Computed values

formula & space group & functional & remark & ΔE$_f$ [eV atom⁻¹] \\
\hline
monoclinic Ba$_6$Se$_3$Te$_2$S & C2/m & r2SCAN & - & -2.28 \\
tetragonal PtZnScMg & P4mm & rSCAN & - & -0.71 \\
trigonal Ni$_9$PtMn$_2$ & P$\bar{3}$m1 & MACE-MPA-0 (machine-learned potential) & - & -0.10 \\
rhombohedral FeV$_3$Ta$_2$ & R$\bar{3}$m & r2SCAN & - & -0.14 \\
Al6As5N & P31m & LDA & - & -0.58 \\
tetragonal InAgAuPd & I$\bar{4}$m2 & MACE-MPA-0 (machine-learned potential) & - & -0.26 \\
CaNiAsN & P4/nmm & r2SCAN & - & -0.77 \\
monoclinic Sn$_2$CdMgO$_6$ & Pm & LDA & - & -1.83 \\
Ni2AgCuIn2 & P3m1 & r2SCAN & - & 0.04 \\
orthorhombic Ag$_2$AcBSe$_4$ & I222 & rSCAN & doubtful: it includes the strain energy of another functional's geometry & -0.85 \\
hexagonal AgRbTe & P$\bar{6}$m2 & vdW-DF3-opt2 & - & -0.63 \\
tetragonal Ni$_2$V$_2$GeSi & P4mm & MACE-MPA-0 (machine-learned potential) & - & -0.43 \\